Computed values

When C₃₂H₂₈N₂O₆S₂ (P-1, no. 2) is calculated with r2SCAN+rVV10, the abs(CQ) for S is 29.3 MHz and the highest zero-field quadrupole resonance frequency of the S nuclei is 15.5 MHz.
We ran r2SCAN meta-GGA on Zn₂NBr (Pna2₁, no. 33) and found that its abs(CQ) for Br is 64.2 MHz and its highest zero-field quadrupole resonance frequency of the Br nuclei is 36.6 MHz.
When Y₅Ni₂Cu (I4/mcm, no. 140) is calculated with r2SCAN meta-GGA, the abs(CQ) for Cu is 1.12 MHz and the highest zero-field quadrupole resonance frequency of the Cu nuclei is 0.559 MHz.
We ran r2SCAN meta-GGA on ZrVAg (P4/nmm, no. 129) and found that its abs(CQ) for V is 2.57 MHz, its highest zero-field quadrupole resonance frequency of the V nuclei is 0.493 MHz, its silver electric field gradient (Vzz) is -1.90 ×10²¹ V/m² and its EFG asymmetry parameter η at the Ag site is 0.09.
When SrCuGe (Imm2, no. 44) is calculated with r2SCAN meta-GGA, the abs(CQ) for Ge is 66.2 MHz and the highest zero-field quadrupole resonance frequency of the Ge nuclei is 11.0 MHz.
We ran r2SCAN meta-GGA on Sc₂Pd₆B (R-3m, no. 166) and found that its abs(CQ) for Pd is 92.7 MHz, its highest zero-field quadrupole resonance frequency of the Pd nuclei is 25.1 MHz, its boron electric field gradient (Vzz) is -0.37 ×10²¹ V/m², its EFG asymmetry parameter η at the B site is 0.00, its abs(CQ) for B is 0.368 MHz and its highest zero-field quadrupole resonance frequency of the B nuclei is 0.184 MHz.
When TiTa₂Si₂ (P4/mbm, no. 127) is calculated with r2SCAN meta-GGA, the abs(CQ) for Ta is 318 MHz, the highest zero-field quadrupole resonance frequency of the Ta nuclei is 67.4 MHz, the silicon electric field gradient (Vzz) is 1.28 ×10²¹ V/m² and the EFG asymmetry parameter η at the Si site is 0.27.
We ran r2SCAN+rVV10 on Na₃La₂ScTe₆ (C2/m, no. 12) and found that its abs(CQ) for Sc is 2.55 MHz and its highest zero-field quadrupole resonance frequency of the Sc nuclei is 0.536 MHz.